DFT results

8.2 H atoms nm⁻² on initially bare Si0.5Ge0.5(100) with p(2×2) buckled dimers, 1.23 nm² cell by r2SCAN+rVV10 (remark: a rebuilt layer, which a real surface needn't reach; from a provisional projection; one random arrangement of the alloy) -> mean H-Ge ICOHP (added H bonded to 1 Ge) -6.05 eV, mean H-Ge bond order ICOBI (added H bonded to 1 Ge) 0.94